According to r²SCAN with a full core hole, the O atom (of those within 4 Å) whose 1s level changes most at an O vacancy (charge +2) in low-density amorphous InGaZnO4 (5.53 g/cm³) (remark: such values missed their lab check; a learned potential made the glass; some sites include a lasting rearrangement of the glass) has a scatter (1σ) of the centroid of the O K-edge absorption (over 33 sites) of 0.26 eV, a centroid of the O K-edge absorption (over 528 to 548 eV, with 1 eV broadening, calibrated to ZnO's measured peak, mean over the 3 sites where it's bonded to 1 Ga and 3 Zn) of 538.58 eV, a centroid of the O K-edge absorption (over 528 to 548 eV, with 1 eV broadening, calibrated to ZnO's measured peak, mean over the 5 sites where it's bonded to 2 In and 1 Ga) of 538.40 eV, a centroid of the O K-edge absorption (over 528 to 548 eV, with 1 eV broadening, calibrated to ZnO's measured peak, mean over the 3 sites where it's bonded to 2 In, 1 Ga and 1 Zn) of 538.14 eV, a centroid of the O K-edge absorption (over 528 to 548 eV, with 1 eV broadening, calibrated to ZnO's measured peak, mean over the 4 sites where it's bonded to 1 In, 1 Ga and 1 Zn) of 538.37 eV and a centroid of the O K-edge absorption (over 528 to 548 eV, with 1 eV broadening, calibrated to ZnO's measured peak, mean over the 4 sites where it's bonded to 1 In, 1 Ga and 2 Zn) of 538.40 eV.